r2SCAN+rVV10 run on single Mo-for-W substitution in a freestanding 2H-WS2 monolayer strained in plane to εxx = εyy = −2% (remark: a lower bound, as the guest's own compounds aren't counted; not checked against measurements) finished: formation energy of the neutral defect, W-rich, relative to body-centred cubic Mo = -0.24 eV, formation energy of the neutral defect, S-rich, relative to body-centred cubic Mo = -2.75 eV
rev-vdW-DF2 run on adjacent Nb_Mo–O_Se complex in free-standing monolayer 2H-MoSe2 (remark: not checked against measurements) finished: formation energy when neutral (from bcc Nb, O2 gas, bcc Mo and solid Se) = -2.26 eV
r2SCAN+rVV10 run on S on As's site in free-standing monolayer arsenene (buckled honeycomb) (remark: not checked against measurements) finished: neutral defect formation energy, μ_S from α-S, μ_As from solid As = 0.67 eV, E_f(q = 0) with μ_As from the pristine monolayer and other chemical potentials from the elements = 0.77 eV
HSE06 run on substrate-free 1L 2H-WSe2 with one Cs adatom (remark: depends on the cell's size; not checked against measurements) finished: defect formation energy in the neutral charge state, with the Cs chemical potential set by bcc Cs = -0.43 eV
r2SCAN+rVV10 run on freestanding monolayer 2H-MoTe2 with NH2 at the Te site (remark: not checked against measurements) finished: formation energy when neutral (from N2 gas, H2 gas and solid Te) = 0.41 eV
HSE06 run on single Ti atom adsorbed on free-standing puckered SnSe monolayer (remark: the same atoms are lower as another defect; not checked against measurements) finished: E_f^0 referenced to hcp titanium = 1.53 eV
r2SCAN+rVV10 run on Cl on N's site beside Cl on N's site in free-standing monolayer h-BN (remark: not checked against measurements) finished: formation energy when neutral (from Cl2 gas and N2 gas) = 7.70 eV
r2SCAN+rVV10 run on P-on-S substitutional defect in suspended monolayer 2H-MoS2 subjected to 2% equibiaxial tension (remark: not checked against measurements) finished: formation energy when neutral (from black P and α-S) = 1.91 eV
rev-vdW-DF2 run on isolated N adatom on an unsupported GaS monolayer (remark: the same atoms are lower as another defect; not checked against measurements) finished: formation energy for charge state q = 0, with N2 gas as the source = 3.37 eV
rev-vdW-DF2 run on substitutional phosphorus on the nitrogen sublattice of an unsupported β-ZrNCl monolayer (remark: not checked against measurements) finished: formation energy when neutral (from black P and N2 gas) = 4.07 eV
rev-vdW-DF2 run on substitutional Sb on the Bi site in freestanding BiOCl monolayer (remark: not checked against measurements) finished: neutral defect formation energy (solid antimony and solid bismuth references) = 0.27 eV
HSE06 run on substitutional Al on the Se site in freestanding InSe monolayer (remark: not checked against measurements) finished: neutral formation energy referenced to fcc Al and solid Se = 3.43 eV
r2SCAN+rVV10 run on F adatom on the Se side of free-standing monolayer Janus 2H-WSSe (remark: not checked against measurements) finished: formation energy for charge state q = 0, with F2 gas as the source = -0.63 eV
rev-vdW-DF2 run on an adatom of Pt on free-standing monolayer PdSe2 (pentagonal) (remark: the same atoms are lower as another defect; depends on the cell's size; not checked against measurements) finished: neutral-state formation energy with face-centred cubic platinum as the reference phase = 1.76 eV
rev-vdW-DF2 run on Al at the Ge site of monolayer GeS in its puckered, phosphorene-type phase (free-standing) (remark: a lower bound, as the guest's own compounds aren't counted; not checked against measurements) finished: formation energy at q = 0 under germanium-rich conditions with face-centered cubic aluminum as the Al source = -0.56 eV, formation energy at q = 0 under sulfur-rich conditions with face-centered cubic aluminum as the Al source = -1.02 eV